First-principles data

When a (110) slab of Zr₆C₂N (P4₂/mnm) (film 7.7 angstroms in thickness) is calculated with HISS (remark: doubtful: it includes the strain energy of another functional's geometry), the surface energy σ is 2.34 J/m2.
We ran PET-OMat-S (machine-learned potential) on the (100) surface of NiZn13 (C2/m) (10.4 Å film) and found that its surface energy σ is 0.79 J/m2.
When the (001) surface of LiRuO3 (Pnma) (10.0 Å film) is calculated with r2SCAN+D3(BJ)-ATM, the surface energy σ is 1.19 J/m2.
When a (11-20) slab of LaCu₂P₂ (P-3m1) (film 7.9 angstroms in thickness) is calculated with r2SCAN+rVV10, the surface energy σ is 1.08 J/m2.
We ran HSE06 on a (110) slab of Pt₂Ni₃Al₅ (P4/mmm) (film 6.3 angstroms in thickness) (remark: doubtful: it includes the strain energy of another functional's geometry) and found that its surface energy σ is 1.45 J/m2.
When a (100) slab of Rb₂CuCl₂Br₂ (Cmce) (film 8.1 angstroms in thickness) is calculated with PET-OMat-S (machine-learned potential), the surface energy σ is 0.05 J/m2.
We ran vdW-DF-cx on a (010) slab of LiLa₂SbO₆ (P2₁/c) (film 5.7 angstroms in thickness) (remark: doubtful: it includes the strain energy of another functional's geometry) and found that its surface energy σ is 1.48 J/m2.
When the (110) surface of VWPd4 (P4/mmm) (7.7 Å film) is calculated with r2SCAN+SOC (remark: doubtful: it includes the strain energy of another functional's geometry), the surface energy σ is 2.20 J/m2.